rhombohedral KUF₆ (potassium uranium fluoride) (R3̄, #148) was studied in HSE06, where its volume equals 18 Å³/atom. tetragonal NbPt₃ intermetallic (I4/mmm, #139) was studied in PBEsol, where its calculated band gap equals 0.0 eV. orthorhombic Na₂CdGeSe₂Te₂ (Fmm2, #42) was studied in r2SCAN, where its energy of formation equals -0.7 eV/atom. orthorhombic ScMnGe (scandium manganese germanide) (Pnma, #62) was studied in PBEsol (remark: not the ground state; without LO-TO splitting), where its top optical phonon equals 283 cm-1. Within SevenNet-0 (machine-learned potential), trigonal Cr₄FeAl₂O (chromium iron aluminum oxide) (P3̄m1, #164) (remark: doubtful: it relaxed to a cell whose proportions differ from the given one's by over 8%) is found to have an elastic constant C11 of 95.87 GPa, an elastic constant C12 of 239.1 GPa, an elastic constant C13 of 116.8 GPa, an elastic constant C33 of 341.8 GPa and an elastic constant C44 of 50.33 GPa. Within PBEsol+DMFT, rhombohedral AgNi₇ intermetallic (R3̄m, #166) is found to have a largest lasting moment of a d shell in the paramagnet of 0.363 μB, a largest instantaneous moment of a d shell of 1.045 μB and a mass enhancement of the quasiparticles of 2.475. Within EAM (force field), tetragonal Ti₅Pd intermetallic (P4/mmm, #123) is found to have a volume of 18 Å³/atom. Within r2SCAN, monoclinic PbSn₄HgSe₆ (lead tin mercury selenide) (P2/m, #10) (+3% (010) biaxial strain) is found to have a density of states within about 0.4 eV of the Fermi level of 0.187 states/eV per atom, an energy relative to the unstrained cell of 9.901 meV/atom and a mean in-plane stress, positive in tension of 1.949 GPa. Within HSE06, rhombohedral Na₃VTe₄ (sodium vanadium telluride) (R3m, #160) (at p = 1.5 GPa) is found to have a calculated band gap of 0.8 eV. Sc2MnAuC (P4/mmm) was studied in r2SCAN (remark: not the ground state; doubtful), where its elastic constant C44 equals 68.09 GPa, its largest spin moment on one atom equals 3.275 μB, its orbital moment of the most magnetic element equals 0.021 μB, its Poisson's ratio (Hill average) equals 0.233, its longitudinal speed of sound in a polycrystal equals 5.558 km/s and its transverse speed of sound in a polycrystal equals 3.280 km/s. MnFeZn2 (I4/mmm) (at 3 GPa) was studied in PBEsol, where its density of states within about 0.2 eV of the Fermi level equals 0.606 states/eV per atom, its mean Fermi velocity equals 4.166 10⁵ m/s, its spin polarisation near the Fermi level equals -35.49 %, its shear modulus (Hill average) equals 74.53 GPa, its Young's modulus (Hill average) equals 193.0 GPa and its elastic constant C11 equals 203.0 GPa. orthorhombic TaVGe (tantalum vanadium germanide) (Imma, #74) was studied in LDA (remark: doubtful: it includes the strain energy of another functional's geometry), where its energy of formation equals -0.3 eV/atom. monoclinic Cd₆S₂SeTe₃ (Cm, #8) (+2% (001) biaxial strain) was studied in r2SCAN, where its longest distance from Te to its first shell of neighbours equals 2.869 Å and its strain normal to the (001) plane equals -2.631 %. tetragonal BaPt₂Sb₂ (barium platinum antimonide) (I4/mmm, #139) was studied in SG4, where its energy of formation equals -0.7 eV/atom. Within r2SCAN, tetragonal V₄MnIr₅ intermetallic (P4/mmm, #123) is found to have a volume of 14 Å³/atom. Within HSE06+D3, monoclinic C₄H₈N₂S₂ (C2/c, #15) is found to have a lattice constant a of 12.38 Å, a lattice constant b of 4.721 Å, a lattice constant c of 10.84 Å, a density of 1.589 g/cm³, a mean distance to the nearest neighbour of 1.220 Å and a β of the conventional cell of 102.0 °. monoclinic Cd₃SbI₃ (Pm, #6) was studied in r2SCAN, where its hole mass (harmonic mean over directions) equals 0.257 m_e. Ba2Pd4Sn3Bi (P-4m2) was studied in PET-OMat-S (machine-learned potential) (remark: without LO-TO splitting), where its top optical phonon equals 156 cm-1. monoclinic BiSbS₃ (Cc, #9) was studied in HSE06, where its calculated band gap equals 1.0 eV. NiPd3InSb (P3m1) was studied in PBEsol, where its energy of formation equals -0.3 eV/atom. inverse perovskite Sr₃GeO (Pnma, #62) (-1.2% [010] uniaxial strain) was studied in GW (G₀W₀@r2SCAN) (remark: doubtful: the k-mesh, or the interpolation on it, may be too coarse), where its calculated smallest direct gap equals 0.946 eV. NaCl-type InP was studied in GFN1-xTB (tight binding), where its shear modulus (Hill average) equals 50.94 GPa, its Young's modulus (Hill average) equals 130.6 GPa, its elastic constant C11 equals 264.6 GPa, its elastic constant C12 equals 17.67 GPa, its elastic constant C44 equals 25.40 GPa and its Poisson's ratio (Hill average) equals 0.282. Experiment gives InP (F-43m) a Young's modulus of 86 GPa and a Poisson's ratio of 0.36. Experiment gives InP (zincblende, F-43m) a shear modulus of 36.5 GPa (isotropic polycrystal average). orthorhombic ZnGeN₂ (Pna2₁, #33) (-1% [001] uniaxial strain) was studied in PBEsol+D3(BJ), where its mean electron mass equals 0.18 m_e. tetragonal BaLaMn₂S₅ (barium lanthanum manganese sulfide) (P4/mmm, #123) (+1.5% (001) biaxial strain) was studied in HSE12s, where its net moment equals 1.0 μB/atom. Within r2SCAN, tetragonal Nb₅Cr intermetallic (P4/mmm, #123) is found to have a density of 8.476 g/cm³, a mean distance to the nearest neighbour of 2.767 Å, a lattice constant a of 3.211 Å, a lattice constant c of 9.818 Å and a mean distance from the Cr site to its 8 nearest neighbours of 2.717 Å. tetragonal Sr₃AsClBr₂ (P4/mmm, #123) (+1% (001) biaxial strain) was studied in PBEsol, where its volume equals 33 Å³/atom. monoclinic Ta₄MoRuC₂N₄ (Cm, #8) ((001) biaxial strain, ε∥ = +1.5%, ε⊥ = 0) was studied in MACE-MPA-0 (machine-learned potential) (remark: doubtful: it relaxed to a cell whose proportions differ from the given one's by over 8%), where its energy relative to the unstrained cell equals 6.013 meV/atom and its mean in-plane stress, positive in tension equals 5.504 GPa. rhombohedral Na₂OsCl₆ (sodium osmium chloride) (R3̄, #148) (-1% (0001) biaxial strain) was studied in HSE06, where its largest spin moment on one atom equals 1.621 μB. Within HSE06, Nb11W (Immm) (-1.5% uniaxial strain along [010]) is found to have a density of states within about 0.4 eV of the Fermi level of 1.092 states/eV per atom. Within PBEsol, orthorhombic SnGe₃Se₃Te (Amm2, #38) (+1% (100) biaxial strain) is found to have a volume of 24 Å³/atom. orthorhombic SrMg₅Ga₂ intermetallic (Immm, #71) was studied in PET-OMAD-S (machine-learned potential), where its volume equals 24 Å³/atom. Within PBEsol, Heusler MnFe₂Si (+1% (001) biaxial strain) is found to have a density of 7.659 g/cm³, a mean distance to the nearest neighbour of 2.394 Å, a shortest distance from Mn to its first shell of neighbours of 2.394 Å, a longest distance from Mn to its first shell of neighbours of 2.394 Å and a strain normal to the (001) plane of -1.668 %.